Simulation summary

MACE-MPA-0 (machine-learned potential) gives NiCuAg3 (Cm) (under 4 GPa pressure) a lowest optical phonon at the zone centre (negative if imaginary) of 99.60 cm⁻¹.
DFT (r2SCAN) predicts that AlGa2PAs2 (I-4m2) (remark: doubtful) has a mean electron effective mass of 0.33 electron masses.
DFT (r2SCAN) predicts that SrCd2Si2 (I4/mmm) has a formation energy of -0.25 eV per atom.
vdW-DF-cx predicts that Y3GaN (Pm-3m) has a density of states within about 0.4 eV of the Fermi level of 0.371 states/eV per atom.